Computed values

r²SCAN ΔSCF on r²SCAN+rVV10 geometries gives a C atom (in C6H20HfN3O3Sn; bonded to 3 H and N; one of 6 alike) of the adsorbed product of the step Hf-O-H* + Sn(NMe2)4 → Hf-O-Sn(NMe2)3* + HNMe2 (earlier: HfCl4 binds at O-H and loses Cl as HCl, then H2O replaces the grafted group's Cl with OH, releasing HCl (three times)) on silanol-terminated SiO₂ (α-cristobalite, (101) face) with 4.9 single ≡Si–OH sites per nm² (at a coverage of 0.61/nm²) (remark: not checked against measurements; the product may have lower forms) a XPS chemical shift of C 1s relative to carbon bonded to 3 H and N in gaseous tetrakis(dimethylamino)tin of 0.45 eV, an initial-state shift ΔE_init(C 1s) relative to C bonded to 3 H and N in a free Sn(NMe2)4 molecule of 0.89 eV and a final-state (screening) part of the C 1s shift (relative to C bonded to 3 H and N in gaseous Sn(NMe2)4) of -0.44 eV.
r²SCAN ΔSCF on r²SCAN+rVV10 geometries predicts that a C atom (bonded to 2 H and 2 F) of intact adsorbed CH2F2 on amorphous Al₂O₃ with a surface OH density of 7.2 nm⁻² (at a coverage of 0.90/nm²) (remark: not checked against measurements; one small patch, and a learned potential made the glass; the surface is metastable, as it has a lower form; less sure, as electrons probably drifted into a level that the hole pulls down) has a C 1s CLS (reference: C bonded to 2 H and 2 F in CH₂F₂ gas) of -0.55 eV and a final-state component of the C 1s CLS vs C bonded to 2 H and 2 F in CH₂F₂(g) of -1.19 eV.
HSE06 ΔSCF on r²SCAN+rVV10 geometries predicts that a C atom (in C6H18N3Ti; bonded to 3 H and N; one of 6 alike) of the adsorbed product of the step Si-H* + Ti(NMe2)4 → Si-Ti(NMe2)3* + HNMe2 on silicon (100) surface in the 2×1 reconstruction with one hydrogen atom bonded to each dimer atom (at a coverage of 0.85/nm²) (remark: not checked against measurements; the product may have lower forms) has a shift in carbon 1s binding energy from that of carbon bonded to 3 H and N in gaseous tetrakis(dimethylamino)titanium of 0.03 eV.
HSE06 ΔSCF on r²SCAN+rVV10 geometries gives a C atom (in C3H7Cl2Si; bonded to 3 H and C) of the adsorbed product of the step O-H* + Si(nPr)Cl3 → O-Si(nPr)Cl2* + HCl on monoclinic HfO₂(-111) hydroxylated to 2.3 bridged and 2.3 terminal OH groups/nm² (at a coverage of 0.76/nm²) (remark: not checked against measurements; the product may have lower forms) a core-level C 1s binding-energy shift (relative to C bonded to 3 H and C in gaseous Si(nPr)Cl3) of -1.33 eV.
r²SCAN ΔSCF on r²SCAN+rVV10 geometries predicts that a C atom (in C2H5Ga; bonded to 3 H and C) of reacted GaEt3 (split into C2H5Ga (on Ni) and 2 × C2H5 (on Si)) on clean NiSi(010) (Pnma setting, b the shortest axis) (at a coverage of 0.89/nm²) (remark: not checked against measurements; the thin slab distorts; the surface is metastable, as it has a lower form; other products may be lower) has a C 1s binding energy plus adsorbate-free surface work function, minus the 1s binding energy of C bonded to 3 H and C in gaseous triethylgallium of -0.63 eV, an initial-state part of the C 1s shift (relative to C bonded to 3 H and C in gaseous GaEt3, after adding the adsorbate-free surface's work function) of 1.10 eV and a final-state (screening) part of the C 1s shift (relative to C bonded to 3 H and C in gaseous GaEt3, after adding the adsorbate-free surface's work function) of -1.73 eV.
r²SCAN ΔSCF on r²SCAN+rVV10 geometries predicts that a C atom (in C2H5O; bonded to 2 H, O and C) of reacted Si(OEt)4 (split into C6H15O3Si (on Al and Ru) and C2H5O (on Al and Ru)) on bare RuAl(110) surface (at a coverage of 1.00/nm²) (remark: not checked against measurements; other products may be lower) has a core-level C 1s binding-energy shift (relative to C bonded to 2 H, O and C in gaseous Si(OEt)4, after adding the adsorbate-free surface's work function) of -1.29 eV, an initial-state part of the C 1s shift (relative to C bonded to 2 H, O and C in gaseous Si(OEt)4, after adding the adsorbate-free surface's work function) of 1.41 eV and a final-state (screening) part of the C 1s shift (relative to C bonded to 2 H, O and C in gaseous Si(OEt)4, after adding the adsorbate-free surface's work function) of -2.70 eV.
PBEsol ΔSCF on r²SCAN+rVV10 geometries predicts that a C atom (bonded to 3 H and S) of intact adsorbed MeSH on (2×2)-O_fcc/Ir(111) at θ_O = 0.25 (at a coverage of 0.98/nm²) (remark: not checked against measurements) has a core-level C 1s binding-energy shift (relative to C bonded to 3 H and S in gaseous MeSH, after adding the adsorbate-free surface's work function) of -1.14 eV.
r²SCAN ΔSCF on r²SCAN+rVV10 geometries predicts that a C atom (bonded to H, C and S, and to Ru of the surface; one of 2 alike) of intact adsorbed thiophene on bare (0001)-oriented ruthenium surface (at a coverage of 0.99/nm²) (remark: not checked against measurements; at best metastable, as a reacted form is lower) has a core-level C 1s binding-energy shift (relative to C bonded to H, C and S in gaseous thiophene, after adding the adsorbate-free surface's work function) of -1.22 eV, an initial-state part of the C 1s shift (relative to C bonded to H, C and S in gaseous thiophene, after adding the adsorbate-free surface's work function) of 1.70 eV and a final-state (screening) part of the C 1s shift (relative to C bonded to H, C and S in gaseous thiophene, after adding the adsorbate-free surface's work function) of -2.92 eV.
r²SCAN ΔSCF on r²SCAN+rVV10 geometries gives a C atom (bonded to 3 H and C) of intact adsorbed EtI on bare Cu(111) (coverage 1.14 per nm²) (remark: not checked against measurements) a core-level C 1s binding-energy shift (relative to C bonded to 3 H and C in gaseous EtI, after adding the adsorbate-free surface's work function) of -1.12 eV, an initial-state part of the C 1s shift (relative to C bonded to 3 H and C in gaseous EtI, after adding the adsorbate-free surface's work function) of 1.01 eV and a final-state (screening) part of the C 1s shift (relative to C bonded to 3 H and C in gaseous EtI, after adding the adsorbate-free surface's work function) of -2.13 eV.
HSE06 ΔSCF predicts that a C atom (bonded to 1 O at 1.48 Å and 3 Si at 1.89 to 1.91 Å; 3.2 Å from the defect's centre; 0.8 Å into the 4H-SiC from the interface at the C face (000-1) of 4H-SiC) at a C dangling bond (backed by three Si) with added F (charge 0; at the interface at the C face (000-1) of 4H-SiC) in a stack of SiO2 on the polar faces of 4H-SiC (model 3) (remark: atoms' shifts narrowly missed their lab check; one small model of the interface) has a change in the same atom's C 1s binding energy on introducing the defect of 0.03 eV.
HSE06 ΔSCF on r²SCAN geometries gives a Mg substitutional in C (Fd-3m) (charge -2, atom: C with 3 C at 1.48 Å and 1 Mg at 1.83 Å, 1.8 Å from the defect) (remark: such values missed their lab check) an EB(C 1s) − EB(C 1s, perfect crystal) of -4.86 eV.
PBEsol ΔSCF on r²SCAN+rVV10 geometries gives a C atom (bonded to H, O and C, and to 2 Mo of the surface) of intact adsorbed MeCHO on bare (110)-oriented molybdenum surface (at a coverage of 0.89/nm²) (remark: not checked against measurements) a core-level C 1s binding-energy shift (relative to C bonded to H, O and C in gaseous MeCHO, after adding the adsorbate-free surface's work function) of -3.65 eV.